Computed values

compound; space group; system; method; density of states within about 0.4 eV of the Fermi level [states/eV per atom]
SiC; Imm2; neutral C vacancy (site 2 of 3), 30-atom cell; r²SCAN+rVV10; 0.120